Simulation summary

Task: estimate the r2SCAN result for a substitutional Ge impurity at the Fe site (GeFe) in Cs4Fe2O5 in C2/c (1 in 8) (remark: not the ground state).
Answer: ΔE_sub -0.58 eV

Q: What does HSE06 give for GaNbO4 in I41md?
A: The calculated direct gap Eg,dir is 3.521 eV.